Computed values

DFT-PBEsol run on Ni2Ce3O6 in #139 finished: formation energy = -2.61 eV atom⁻¹
DFT (r2SCAN) run on HfSi2C3 in #25 finished: formation energy = -0.16 eV atom⁻¹
DFT-PBEsol run on SrBaNa2Sb2 in #115 finished: formation energy = -0.78 eV atom⁻¹
r²SCAN+SOC run on In2Ag4La in #139 finished: formation energy = -0.26 eV atom⁻¹